## O2_i molecule in a-In-Ga-Zn-O at an In:Ga:Zn atomic ratio of 1:1:2
HSE06 hybrid DFT results
remark: a learned potential made the glass; not checked against measurements; it may sooner change its charge at most sites; a lower hop is often missed; one hop doesn't show how mobile it is; the sites that gave a value needn't be typical
standard deviation over sites beside voids of the lowest single-hop barrier (charge 0, O2 moves to another place): 0.47 eV

## amorphous hydrogenated silicon with 10 at.% hydrogen content (simulated as H12Si108), reaction Si-Si + HBr → Si-Br + H-Si of one molecule with one Si-Si bond, one scissile bond of 2.33 Å, chosen for a low-energy TS, Si under attack linked to 4 Si, leaving-group Si linked to 4 Si at 89°, 111° and 134° to the scissile bond
PBE0-D3(BJ) on r²SCAN+rVV10 geometries results
remark: not checked against measurements; a learned potential made the glass; some cells of the glass have a lower form
energy of the molecule beside the bond before it reacts (relative to the free gas and the empty glass): -0.54 eV

## layered hexagonal (held flat) ZnS with Mg on 50% of the cation sites, stress-free, one quasi-random Zn24Mg24S48 cell
r²SCAN+rVV10 results
mean Bader charge of Zn: 1.01 e
mean Bader charge of Mg: 1.69 e
mean Bader charge of S: -1.35 e

## splitting of surface-bound OH into adsorbed hydrogen and oxygen atoms on Si/Ti-terminated Ti5Si3(0001)
optB88-vdW//rev-vdW-DF2 results
remark: not checked against measurements; the program warned about an electronic state; an adsorbed atom has sunk below the surface
reaction energy (each species adsorbed separately): -2.53 eV

## Pd2Si (dipalladium silicide) in P-62m, #189, point defect Au_Pd, most favorable crystallographically distinct site
RPBE on r²SCAN geometries results
remark: not checked against measurements
solution energy (against bulk Au and bulk Pd): 0.89 eV

## YSi in Cmcm, randomly placed Y atoms on Si sites, 6.2 per 100 lattice sites, or 12% of the Si sites
DFT (PBEsol) results
density: 4.66 g/cm³
volume change from the perfect crystal with as many sites (uncertain by 0.5 points or more): 5.4 %

## HfO2/SiO2 bilayer on (110) silicon, Hf atom (bonded to 6 O at 1.86 to 2.57 Å; 2.5 Å from the defect's centre; 2.2 Å into the amorphous HfO2 from the SiO2/HfO2 interface nearest the channel's lower face) at interstitial H (charge +1; 1.2 Å into the amorphous HfO2 from the SiO2/HfO2 interface nearest the channel's lower face) in a stack
r²SCAN ΔSCF on HSE06 geometries results
remark: atoms' shifts narrowly missed their lab check; one small model of the interface; without the defect, a final state kept from drawing electrons into an empty level; a final state kept from drawing electrons into an empty level; the frozen core made Hf's shifts 21% too large in test molecules
core-level Hf 4f binding-energy shift (relative to the same atom without the defect): 0.46 eV

## a-HfO2 functionalized with OH at 6.7 groups/nm², Cl atom (in Cl5W; bonded to W; Cl-W 2.34 Å) of reacted WCl6 (split into Cl5W (on Hf and O) and Cl (on Hf)), adsorption density 0.84 nm⁻²
r²SCAN ΔSCF on r²SCAN+rVV10 geometries results
remark: not checked against measurements; one small patch, and a learned potential made the glass; other products may be lower; less sure, as electrons probably drifted into a level that the hole pulls down
core-level Cl 2p3/2 binding-energy shift (relative to Cl bonded to W in gaseous WCl6): -2.36 eV
final-state (screening) part of the Cl 2p3/2 shift (relative to Cl bonded to W in gaseous WCl6): -0.75 eV